Rb2LiBi (Cmcm) | HISS | calculated energy band gap: 1.00 eV
Pt1 Ti3 (Pm-3n) | DFT-PBEsol | e-ph coupling constant: 0.756 | mean free path l_e of conduction electrons at 300 K: 1.852 nm